Task: estimate the HSE06 hybrid DFT result for CsScS2 [C2/c].
Answer: computed band-gap energy 3.53 eV

Task: estimate the PBEsol0 result for SnSi₂ [I4₁/amd] (+1.6% (110) biaxial strain, out-of-plane dimension fixed).
Answer: computed band-gap energy 1.17 eV

Task: estimate the r2SCAN meta-GGA result for Be₃Zn₂O₅ [R3m].
Answer: computed band-gap energy 2.03 eV
As measured, Be0.6Zn0.4O (alloy, wurtzite, P63mc) has a band gap of 5.01 eV.

Q: What does WC give for Ga₂AlPSb₂ [P3m1] ((101̄0) plane strained biaxially by -2%)?
A: The computed band-gap energy is 0.00 eV.

Q: What does HSE12 give for HgGaI [P3m1]?
A: The computed band-gap energy is 0.41 eV.

Task: estimate the DD-r2SCANH result for stannite-type Cu₂CdSiTe₄.
Answer: computed band-gap energy 1.28 eV

Task: estimate the SOGGA11 result for ordered GaP₀.₇₅As₀.₂₅ [P4̄3m].
Answer: computed band-gap energy 0.75 eV
When GaP0.75As0.25 (alloy, F-43m) is measured, the band gap is 2.12 eV (300 K, indirect, single-crystal epitaxial film, optical measurement).

Task: estimate the HSE06 hybrid DFT result for MgTl₂Se₄ [P4̄2m].
Answer: computed band-gap energy 1.03 eV

Task: estimate the HSE06 hybrid DFT result for K₂MgGeO₄ [I4̄].
Answer: computed band-gap energy 5.42 eV

Q: What does vdW-DF3-opt1 give for Ca2La4CoNi3 [Cm] (+2% biaxial strain in the (001) plane, other dimensions held)?
A: The computed band-gap energy is 0.00 eV.

Task: estimate the HSEsol result for ZrWN [P31m].
Answer: computed band-gap energy 0.00 eV

Task: estimate the N12 result for Ba₃SrAg₄Se₆ [Cm].
Answer: computed band-gap energy 1.10 eV

Q: What does HSE06 hybrid DFT give for NaGeO₆I [P312] ((0001) plane strained biaxially by -2%)?
A: The computed band-gap energy is 5.10 eV.

Q: What does OFR2 give for Pt₅Ni [P4/mmm]?
A: The computed band-gap energy is 0.00 eV.

Q: What does HSE06 hybrid DFT give for InAl₃B₂As₆ [P3m1]?
A: The computed band-gap energy is 0.00 eV.

Q: What does r2SCAN meta-GGA give for LiH [Fm3̄m]?
A: The computed band-gap energy is 3.61 eV.